{"formula": "HfO2", "sg": "Pca21", "case": "C on O's site, on the O site with 4 Hf neighbours at a mean 2.18 Å, net spin 0 μB at charge +2 and 1 μB at charge +1, in a metastable form at charge +1", "xc": "DFT-HSE06", "remark": "it has rearranged away from the named sites; such barriers missed their lab check, and real ones can be far lower", "ΔE_b for e⁻ capture (Marcus), initial charge state +2 [eV]": 0.04, "hole capture barrier from Marcus theory (initial charge state +1) [eV]": 2.48}
{"formula": "α-cristobalite SiO2(101) with 4.9 single silanols per nm²", "case": "band of the O-H stretch of weakly hydrogen-bonded OH bonded to Si (the lower in wavenumber of 2 such; one mode per cell) at the reacting site before the step O-SiMe3* + MoO2Cl2 → O-MoO2Cl* + SiMe3Cl (earlier: SiMe3(NMe2) binds at O-H and loses NMe2 as HNMe2), 1.6 nm² cell", "xc": "r2SCAN+rVV10", "remark": "not checked against measurements", "surface-normal component of the infrared intensity per cell [km/mol]": 15}